Calculations on AgAuS$_2$ (No. 131) with the learned potential PET-MAD, at its own relaxed structure and not DFT's yield a V$_0$ (MLIP-relaxed structure) of 21.93 Å³/atom, a MLIP formation energy (MLIP-relaxed structures) of -0.077 eV/atom and a formation energy with respect to competing phases, with relaxations and energies from the same ML interatomic potential of 39 meV per atom.